MoSi2 (I4/mmm), free-standing 1.65 nm diameter [100] nanowire, 51 atoms per repeat, as Mo17Si34, in a competing spin state with moments of up to 0.67 μB that sum to 1.54 μB by r2SCAN meta-GGA (remark: magnetic here, unlike the bulk, perhaps spuriously; functionals differ widely on its moments; its moments gain little, and may vanish with more k-points) → relative energy per 51-atom cell (above its spin state with moments of up to 0.67 μB that sum to 1.4 μB) -0.001 eV